DFT results

Q: What does optB88-vdW//rev-vdW-DF2 give for the reaction CHC(C)NH2* → CHC(C)NH* + H* on Co/Si-terminated CoSi2(110) (remark: not checked against measurements)?
A: The reaction energy with each species adsorbed separately is -0.38 eV.

Q: What does DFT (r2SCAN) give for an O atom (bonded to 2 In and 1 Ga; 3.67 Å from the defect) at an O vacancy (charge +2; the missing O was bonded to 4 In; nearest metals In at 2.2 Å, In at 2.3 Å, In at 2.3 Å, In at 2.5 Å and In at 3.6 Å) in amorphous oxide of In and Ga in the atomic ratio 2:1 (remark: not checked against measurements; a learned potential made the glass; without the cell's charged background, about 0.2 eV higher per unit of positive charge; with the core hole its sign may differ)?
A: The initial-state oxygen 1s core-electron binding energy minus its mean value in the film without defects is -0.41 eV and the O 1s binding energy shift in the initial-state approximation, relative to the same atom without the defect is -0.02 eV.

Q: What does DFT (PBEsol) give for the band of the skeletal bend at CH bonded to two C and Ru (mixed with the antisymmetric Ru-C stretch of CH bonded to two C and Ru; 2 modes per cell) at the reacting site after the step RuCp2 → Ru(C5H5)* + C5H5* on clean Cu(111) surface (0.9 nm² surface cell) (remark: such values missed their lab check in r2SCAN+rVV10; the product may have lower forms)?
A: The mean harmonic wavenumber weighted by IR intensity is 546 1/cm.

Q: What does PBEsol (partly with r2SCAN force constants) + T-matrix and Boltzmann transport give for gallium-site magnesium (Mg_Ga) in ZnInGaO₄ (space group R3m, rhombohedral) (ordered approximant, net defect charge -1 e, 1×10²⁶ defects/m³, e-ph scattering omitted) (remark: the same calculation in r2SCAN missed its lab check on dopants that give free carriers; the real, disordered material conducts heat much less well)?
A: The average phonon-defect scattering rate at 1.5 THz due to the mass difference only is 0.23 ns⁻¹.

Task: estimate the DFT (r2SCAN) result for near-interface V_Ga, fully strained (pseudomorphic) Al₀.₂₅Ga₀.₇₅N on GaN(0001) (6.1 Å into the Al0.25Ga0.75N from interface 2, the N face, (000-1), of GaN against Al0.25Ga0.75N, at a site bonded to 4 N, Fermi level at the VBM of GaN, against α-Ga) (remark: one site in one model; a broken-symmetry spin state; not checked against measurements).
Answer: ΔHf (q = +1) 7.51 eV

Task: estimate the RPBE result for interfacial diffusion of O at the Mo(110)/TaN(0001) coincidence interface with N-terminated WC-type TaN (15:14 lattice match, 0.4° rotation, strains of 1.4% and -0.7% in TaN) (remark: the same calculation in r2SCAN missed its lab check; an idealized interface).
Answer: energy penalty for substitutional occupancy by O relative to its most stable state there 0.62 eV

Task: estimate the hybrid DFT (HSE06) result for N on O's site near the interface of SiO2 on the polar faces of Al0.25Ga0.75N (2.5 Å into the amorphous SiO2 from interface 2, the N face, (000-1), of Al0.25Ga0.75N against SiO2, at a site bonded to 2 Si) (remark: one site in one model; this method missed its lab check).
Answer: 0/-1 trap level above the valence band edge of amorphous SiO₂ 3.22 eV and Ec − E(0/-1), amorphous SiO₂ 4.25 eV

Q: What does hybrid DFT (HSE06) give for the hydrogen–vacancy complex (Hᵢ–V_Y) in cubic Y₂O₃ (charge -1, spin 1/2, on the Y site with 6 O at a mean 2.28 Å, about C1 symmetry, nucleus: Y with 6 O at 2.12 to 2.39 Å, 2.39 Å from the atom with the most spin) (remark: this charge is never the stable one; the isotropic part lacks core polarization)?
A: The A_iso(⁸⁹Y) is 5.12 MHz and the anisotropic ⁸⁹Y hyperfine parameter b (A∥ = a + 2b) is 0.26 MHz.

Task: estimate the r2SCAN+rVV10 result for rock-salt AlN co-doped with 4.17 at.% Mg and 4.17 at.% Ge (cation basis) (fully relaxed, single Al₄₄Mg₂Ge₂N₄₈ SQS).
Answer: mean atomic charge of Al from Bader analysis 2.54 e, mean atomic charge of Ge from Bader analysis 2.20 e, mean atomic charge of Mg from Bader analysis 1.71 e and mean atomic charge of N from Bader analysis -2.50 e

Q: What does hybrid DFT (HSE06) give for hydrogen interstitial (H_i) in amorphous In-Hf oxide with In:Hf = 5:1 (EF − E_CBM = 0, Δμ = 0 with respect to ½H₂) (remark: a learned potential made the glass; the activation energy is too high, to judge by measurements on In-Ga-Zn oxides)?
A: The sample-to-sample standard deviation of the sum of the lowest formation energy and the long-range migration barrier, charge state +1 is 0.06 eV.

Q: What does PBEsol with a finer k-mesh on r2SCAN+rVV10 geometries give for a short-circuited Pt(111)/wurtzite Al₀.₆₇Sc₀.₃₃N(0001)/Pt(111) capacitor (8 cation planes thick, ordered alloy with zigzag chains of the rarer cation, fcc Pt strained to fit the film, abrupt single-domain model, polarized from bottom to top, with one N vacancy in the layer of cation plane 2 from the bottom, one per 55 Å², neutral cell) (remark: not checked against measurements)?
A: The uncorrected energy cost of creating a vacancy, taking N₂ at 0 K as the reference state is 3.23 eV.

Task: estimate the DFT (r2SCAN) result for non-polar orthorhombic (Pbcn) HfO2 with Sc on 12.5% of the cation sites and Mo on 6.25% of the cation sites (stress-free, one quasi-random Hf26Sc4Mo2O64 cell) (remark: not checked against measurements).
Answer: shortest pseudocubic lattice parameter 4.885 Å, intermediate pseudo-cubic cell parameter 5.207 Å and largest of the three pseudocubic cell lengths 5.743 Å

Task: estimate the DFT (PBEsol) result for the band of the wag of NH2 bonded to Ga (mixed with the Ga-N stretch of NH2 bonded to Ga; the lower in wavenumber of 2 such; one mode per cell) at the reacting site after the step N-H* + HfCl4 → N-HfCl3* + HCl on GaN(10-10), with one NH2 on each top Ga and one H on each top N (1.0 nm² cell) (remark: not checked against measurements; the product may have lower forms; less sure, as it couples to atoms that were held; rough, from few k-points).
Answer: infrared band strength per cell, summed over the two in-plane axes 80 km/mol

Q: What does DFT (r2SCAN) give for WSi₂ (space group I4/mmm, tetragonal) (C11b, tension ∥ [111], all other σij = 0) (remark: past the first instability in r2SCAN)?
A: The transverse strain along [11̄0] at 19.7% tensile strain is -3.0 % and the transverse strain along [11̄0] at 20% tensile strain is -3.1 %.

Q: What does HSE06 on r2SCAN geometries give for an O atom (bonded to 2 In and 2 Zn; 3.09 Å from the defect) at interstitial H (charge -1; as H on metal; nearest metals Zn at 1.5 Å, Zn at 1.8 Å, Zn at 1.9 Å, Zn at 2.9 Å and Zn at 3.4 Å) in amorphous In-Ga-Zn oxide (In:Ga:Zn = 2:1:3) (remark: such values missed their lab check; a learned potential made the glass; usually not the lowest form at this charge; includes a lasting rearrangement of the glass)?
A: The nuclear quadrupole coupling constant C_Q of ¹⁷O is -1.41 MHz.

Task: estimate the ωB97M-V/SMD//B3LYP-D4 result for the reaction SiHF₂-SiH₃ + NH₂O⁻ (Si-Si cleavage, aqueous, Si cluster model) (1 M etchant, 3 more waters treated explicitly, associative channel) (remark: this method missed its lab check).
Answer: ΔG‡(25 °C, largest rise from reactants or any earlier minimum) 48.8 kJ/mol and common logarithm of the transition-state theory (TST) rate per bond per second in 1 molar etchant at 25 °C 4.2

Task: estimate the DFT (PBEsol) result for the band of the rock of CH3 bonded to N (the 2nd highest in wavenumber of 3 such; one mode per cell) at the reacting site before the step SiMe3* → SiMe2* + Me* (earlier: SiMe3(NMe2) dissociates at its bond to NMe2) on bare Al(111) (1.1 nm² cell) (remark: not checked against measurements).
Answer: IIR per cell (E ⊥ surface) 0.1 km/mol

Task: estimate the r2SCAN+rVV10 result for the band of the bend of SH bonded to Ge (2 modes per cell) at the reacting site after the step S-H* + Hf(NMe2)4 → S-Hf(NMe2)3* + HNMe2 on fully passivated Ge(100)-2×1 with one SH on each dimer atom along one side of the row and one H on each along the other (1.3 nm² surface cell) (remark: the product may have lower forms).
Answer: mean harmonic wavenumber weighted by IR intensity 749 1/cm and harmonic vibrational frequency upon H-to-D isotopic substitution 543 1/cm

Q: What does rev-vdW-DF2//r2SCAN+rVV10 give for a neutral Ga atom on Ge's site in Cl-covered Ge(110) (1.36 nm² cell) (remark: r2SCAN+rVV10 missed its lab check; includes the strain of a crowded layer)?
A: The E_seg (layer 6 → top layer), negative if favorable is -0.23 eV, the ΔE_seg(L6→L2), negative for favourable segregation is -0.14 eV, the 6th-to-3rd-layer segregation energy, negative when segregation is favoured is -0.16 eV, the segregation energy from the sixth to the fourth atomic layer, negative if favourable is -0.19 eV and the E_seg, sixth layer → top layer, with the top-site Cl released as ½ Cl₂ gas (negative = favourable) is 0.98 eV.

Task: estimate the ωB97M-V/C-PCM//B3LYP-D4 result for HF₂⁻-induced splitting of In(NH₂)₂(NH₃)-NHIn(NH₂)₂(NH₃) (InN model cluster) at its In–N bond under aqueous conditions (3 additional explicit water molecules, 1 M etchant, pathway in which the metal first binds the incoming group) (remark: this method missed its lab check; includes the metal's uptake of water; the metal may hold too few waters; forms with a further bridge, which can be much lower, were left out).
Answer: ΔGRC relative to isolated reactants (T = 25 °C) -155.1 kJ/mol, Gibbs free energy of the first transition state (In-F bond formation) relative to the separated reactants at 25 °C -140.5 kJ/mol, Gibbs energy with respect to the infinitely separated reactants of the intermediate with the bond intact and a new group other than water coordinated to the metal at 25 °C -161.9 kJ/mol, G(TS2) − G(separated reactants) for the In–N bond-breaking step at 25 °C -113.2 kJ/mol and G(product complex) − G(separated reactants) at 25 °C -147.5 kJ/mol

Task: estimate the transition-state theory on r2SCAN+rVV10 result for the reaction Al-O + H2 → Al-H + H-O of one molecule with one Al-O bond in amorphous LaAlO3 (at one 1.78 Å bond picked for a low transition state, with the attacked Al bonded to 4 O, and the leaving O to 3 Al and 1 La at angles of 91°, 92° and 175° to the bond) (remark: not checked against measurements; a learned potential made the glass; the attacked bond doesn't fully break; no tunnelling or back reaction).
Answer: base-10 logarithm of the ZPE-inclusive rate prefactor in s⁻¹ at 25 °C 12.2, base-10 logarithm of the ZPE-inclusive rate prefactor in s⁻¹ at 400 °C 12.0 and base-10 logarithm of the ZPE-inclusive rate prefactor in s⁻¹ at 900 °C 11.8

Q: What does DD-RSH-CAM give for Cd on Ti's site in rhombohedral BaTiO3 (space group R3m) (remark: a further charge may be stable)?
A: The maximum stable charge state, q_max is 0.00 e and the lowest stable defect charge state is -2 e.

Q: What does PBEsol ΔSCF on r2SCAN+rVV10 geometries give for a surface Zn atom (bonded to 3 O, and to N of the adsorbate; 1.1 Å below the adsorbate-free surface's top heavy atom) beside the adsorbed product of the step O-Sn(iPr)(NMe2)2* + H2O → O-Sn(iPr)(NMe2)(OH)* + HNMe2 (earlier: Sn(iPr)(NMe2)3 binds at O-H and loses NMe2 as HNMe2) on hydroxyl-covered wurtzite-type ZnO(0001) bearing 5.6 bridge-bonded OH groups per square nanometer (surface coverage 0.92 nm⁻²) (remark: its lab check passed, but had no case like this; the slab has an unscreened polarization field; the slab's own field lowers the top's lines by roughly 0.2 eV against the substrate's; its calibration, in a metal, may not carry over; the product may have lower forms)?
A: The binding energy Eb of the zinc 2p3/2 level with respect to the vacuum level of the surface without adsorbates (calibrated to one measured line) is 1024.30 eV.

Q: What does DFT (r2SCAN) give for Cl at the Mo/β-Si₃N₄ coincidence phase boundary, (110) plane of Mo against (0001) plane of β-Si₃N₄ (solute in place of Mo, 0.6 Å away from the interface plane, areal density one solute per 1.05 nm², 15:2 cell matching, rotation angle 19.5°, Si₃N₄ in-plane strains of 3.6% and 1.5%) (remark: not checked against measurements; an idealized interface, with no sites tried inside the Si3N4; a lower structure may exist; a lower, rearranged form isn't counted; the solute relaxes over 1 Å off that site)?
A: The segregation energy ΔE_seg from a bulk Mo substitutional site (negative if bound) is -2.39 eV.

Q: What does r2SCAN+rVV10 give for one triplet O2 molecule in a-Sc₂O₃ (most favorable site in one cell, center to nearest glass atom 2.32 Å before insertion, shortest contact after insertion 2.38 Å for O–Sc) (remark: not checked against measurements; a learned potential made the glass; the search can miss sites where the gas takes an electron or reacts; the gas is partly an ion, which semilocal DFT favours; some of the gas's spin passes to the glass)?
A: The solution energy (relative to the free gas, negative if bound) is 0.54 eV and the change in zero-point energy on dissolution is 0.05 eV.

Q: What does ωB97M-V/SMD//B3LYP-D4 give for the aqueous cleavage of the Ge-Ge bond of Ge(OH)3-GeH3 (a cluster model of germanium) by water (helped by NH3) (3 further explicit waters, etchant at 1 mol/L, associative path) (remark: this method missed its lab check; the change with temperature is unreliable; ωB97M-V's barriers for Ge and SiGe are far above those from measured etch rates)?
A: The ΔG‡(80 °C, largest rise from reactants or any earlier minimum) is 123.2 kJ/mol and the common logarithm of the transition-state theory (TST) rate per bond per second in 1 molar etchant at 80 °C is -5.4.

Q: What does r2SCAN+rVV10 give for the reaction Hf(OCH3)3* + F* + CH3OH(g) → Hf(OCH3)4* + HF(g) at a top Hf atom (originally bonded to 6 F) on amorphous HfF4 (1.39 nm² cell) (remark: not checked against measurements; a state may be metastable; one site of one small amorphous model)?
A: The reaction energy of the ligand's uptake is 0.50 eV.

Q: What does r2SCAN-D4/SMD//B3LYP-D4 give for low-k OSG Si-O scission by 2 HF (aqueous, cluster model Si(CH₃)₂(OH)-OSiH₃) (with 3 extra water molecules treated explicitly, 1 mol L⁻¹ preassembled etchant, via an associative pathway) (remark: this method missed its lab check)?
A: The ΔGRC relative to isolated reactants (T = 25 °C) is 20.0 kJ/mol, the Gibbs activation energy ΔG‡ of TS1 measured from the separate reactants (4 H transfers with formation of the Si-F bond, 25 °C) is 71.7 kJ/mol, the ΔGIM relative to the sum of the isolated reactants (adduct intermediate, T = 25 °C) is 54.1 kJ/mol, the ΔG(TS2, Si–O cleavage + 2 H transfers) vs. separated reactants at 25 °C is 69.3 kJ/mol and the G(product complex) − G(separated reactants) at 25 °C is 8.9 kJ/mol.

Task: estimate the HSE06 on r2SCAN geometries result for an O atom (of a hydroxyl; neighbours Zn at 1.90 Å (which has 4 O), Zn at 2.06 Å (4 O), In at 2.32 Å (6 O); H at 1.008 Å; 1.01 Å from the defect) at interstitial H (charge +1; as a hydroxyl; nearest metals Zn at 2.4 Å, Zn at 2.6 Å, Zn at 2.8 Å, Ga at 2.9 Å and In at 3.0 Å) in amorphous InGaZnO_x (In/Ga/Zn molar ratio 1/1/2) (remark: such values missed their lab check; a learned potential made the glass; includes a lasting rearrangement of the glass).
Answer: nuclear quadrupole coupling constant C_Q of ¹⁷O -3.93 MHz and EFG tensor asymmetry 0.20

Q: What does r2SCAN+rVV10//rev-vdW-DF2 give for the dissociation of adsorbed CH₂NC into adsorbed CHNC and H on the Al/Ru-terminated RuAl(110) surface (remark: the same calculation in rev-vdW-DF2 missed its lab check; the barrier may be far too high, as the path may not begin at the reactant's lowest pose; the slab's lower magnetic state isn't used)?
A: The Ea from the adsorbed reactant is 0.44 eV.

Task: estimate the DFT (r2SCAN) result for interstitial H in amorphous In-Ga-Sn oxide (In:Ga:Sn = 4:1:1) (charge -1, with H bonded to Sn at 1.80 Å, In at 1.97 Å, and 2.36 Å from the nearest O) (remark: a learned potential made the glass; this method's wavenumbers just missed their lab check).
Answer: highest-frequency H vibrational mode (harmonic) 1606 1/cm and net charge on H by Bader partitioning -0.41 e

Q: What does transition-state theory with Eckart tunneling on PBE0-D3(BJ)//ωB97X-D3(BJ) (ωB97X-V for some structures) give for the abstraction (PhEt)Ru(C4H6) + O → Ru(cyclo[C(CHCH₃)CHCHCHCHCH])(CH₂CHCHCH₂) + OH in the gas phase (PhEt: ethylbenzene) (remark: not checked against measurements; in ωB97M-V at 300 °C it's limited by collisions, so only an upper bound; overstated, as the saddle lies below the reactants; the pair may be trapped as a complex)?
A: The log10 k at 100 °C (high-pressure limit, k in cm³ molecule⁻¹ s⁻¹) is -9.2, the log10 k at 200 °C (high-pressure limit, k in cm³ molecule⁻¹ s⁻¹) is -9.2, the log10 k at 300 °C (high-pressure limit, k in cm³ molecule⁻¹ s⁻¹) is -9.2 and the log10 k at 400 °C (high-pressure limit, k in cm³ molecule⁻¹ s⁻¹) is -9.1.